Simulation summary

Crystal & Symmetry & System & Method & Remark & Result & experiment \\
\hline
HgNaRb2F6 & No. 87 & Rb-site Cs (CsRb), 10% Cs & LDA & doubtful: the average over energy may be far from the value at the Fermi level itself, and can even change the other way & electronic density of states near the Fermi level (within about 0.4 eV) 0.503 states/eV per atom & - \\
Sr2ZnPAs & - & (100) film, about 14 Å thick (on the ordered crystal's own axes), with Bi for the outermost P & PBEsol+D3(BJ) & - & electronic density of states near the Fermi level (within about 0.2 eV) 0.321 states/eV per atom & - \\
K2H6CoP2O8 & No. 12 & - & GAM & doubtful & calculated width of the largest electronic gap close to E_F 1.296 eV & - \\
Cr2MnGeS6 & No. 146 & - & PBEsol & - & electronic density of states near the Fermi level (within about 0.4 eV) 0.460 states/eV per atom; spin polarisation near the Fermi level -58.91 %; largest local magnetic moment (spin contribution) 2.457 μ_B & - \\
Sr2BaO3 & No. 71 & - & HSE06 & - & unit-cell parameter a 3.721 angstrom; unit cell dimension b 5.293 angstrom; c-axis length 11.24 angstrom; ρ 5.406 g cm⁻³; avg. NN distance r_NN 2.575 angstrom; shortest interatomic distance 2.539 angstrom & - \\
Li2WF6 & P-31m & neutral F vacancy, 27-atom cell, from the pure elements & LDA & - & defect formation enthalpy ΔH_f 6.65 eV & - \\
CuZr4As & No. 124 & (101) surface plane, 8.3 Å film & HSE12 & - & electronic density of states near the Fermi level (within about 0.2 eV) 0.518 states/eV per atom & - \\
Ga7Zr3 & No. 12 & (110) surface plane, 7.7 Å film & v2-sregTM & - & work function Φ 4.05 eV & - \\
palladium monotelluride (PdTe) & No. 160 & (11-20) surface plane, 22.1 Å film & mBEEF & doubtful: it includes the strain energy of another functional's geometry & surface energy per unit area 0.38 J/m^2 & - \\
In3Se2S2 & No. 12 & (110) surface plane, 14.8 Å film & BEEF-vdW & doubtful: it includes the strain energy of another functional's geometry & surface energy per unit area 0.31 J/m^2 & - \\
rutile VO2 & P42/mnm & (001) surface, 5.6 Å film & LDA & doubtful: the result may owe much to the strain of another method's geometry & work function Φ 4.92 eV & VO2 (P21/c): work function = 4.81 eV \\
Cu2AgPt9 & No. 123 & neutral Pt vacancy (VPt) (site 4 of 4), 48-atom cell & PBEsol & - & electronic density of states near the Fermi level (within about 0.4 eV) 0.874 states/eV per atom & - \\